Within r²SCAN, SrAgF4 (space group C2/m) is found to have a bulk modulus of 51 GPa.
Within r²SCAN, ScMn2SiC (space group Cmcm) is found to have a bulk modulus of 156 GPa.
Within r²SCAN, Zr3CSb (space group Cmcm) is found to have a bulk modulus of 142 GPa.
AgPF6 (space group R-3) was studied in r²SCAN, where its bulk modulus equals 20 GPa.